Simulation summary

Q: What does r²SCANh give for Cs3Hf3Ge3SbO16 in R3m?
A: The electronic part of the relative permittivity (εel) is 2.51, the lowest optical phonon frequency at Γ is 36 cm⁻¹ and the highest phonon frequency at Γ with the non-analytical term correction is 883 cm⁻¹.